DFT results

Cs2AgBiCl6 double perovskite (space group Fm-3m) (-2.4% biaxial strain in the (001) plane) was studied in rev-vdW-DF2, where its elastic strain energy equals 6.931 meV/atom and its average in-plane stress (tensile positive) equals -1.571 GPa.

Within HSE06, D019 WCo3 ((0001) plane strained biaxially by -3%) (remark: doubtful) is found to have an elastic strain energy of 45.89 meV/atom and an average in-plane stress (tensile positive) of -22.86 GPa.

15R-silicon carbide (space group R3m, #160) ((11-20)-plane biaxial strain: +1.6%, cell clamped out of plane) was studied in PBEsol, where its elastic strain energy equals 9.280 meV/atom and its average in-plane stress (tensile positive) equals 8.716 GPa.

Within vdW-DF3-opt2, tetragonal AgSc2AsSe2 (space group I-4m2, #119) (under uniaxial strain of +2% in the [100] direction) is found to have an elastic strain energy of 0.774 meV/atom and a σ_uniaxial (tensile > 0) of 0.442 GPa.